First-principles data

| Compound | Symmetry | Method | Result |
|---|---|---|---|
| orthorhombic BaSr$_4$U$_3$O$_{14}$ | Cmce, no. 64 | DFT-r2SCAN | splitting of the top two valence bands 0.00 eV |
| RaMg2OsH8 | P42/mmc | r2SCAN shifted to the HSE06 gap | long-wavelength limit of the optical refractive index n$_∞$ 2.03; high-frequency dielectric constant ε$_∞$ 4.14; refractive index n (λ = 589 nm) 2.09; Δn (long-wavelength limit) 0.042; birefringence Δn at 589 nm 0.050; reciprocal dispersive power 27 |
| monoclinic Na$_3$YPu$_2$Te$_6$ | C2/m, no. 12 | r2SCAN+rVV10 | separation of the two highest valence bands in the VBM spin channel 0.11 eV |
| rhombohedral CaLa$_2$Ni$_2$Pt$_7$ | R-3m, no. 166 | DFT-r2SCAN | density of states at the Fermi level with spin-orbit coupling 0.53 per eV per atom; cohesive energy including spin-orbit coupling 5.42 eV/atom |
| monoclinic NiS$_6$F$_2$ | C2/m, no. 12 | r2SCAN+rVV10 shifted to the HSE06 gap | long-wavelength limit of the optical refractive index n$_∞$ 2.35; high-frequency dielectric constant ε$_∞$ 5.50; refractive index n (λ = 589 nm) 2.47; Δn (long-wavelength limit) 0.479; birefringence Δn at 589 nm 0.578; direct absorption edge (α = 1 μm⁻¹) 2.63 eV |
| monoclinic CrV$_2$Te$_6$ | C2/m, no. 12 | r2SCAN+rVV10 | cell volume per atom 26.5 Å³/atom |
| tetragonal LiMnNpO$_6$ | P4$_2$nm, no. 102 | DFT-HSE06 | calculated smallest direct band-gap energy E$_g$,dir 2.63 eV; calculated fundamental gap including spin–orbit effects 2.19 eV |
| Fe3RhO | Pm-3m | DFT-r2SCAN | hydrostatic bulk modulus 142 GPa |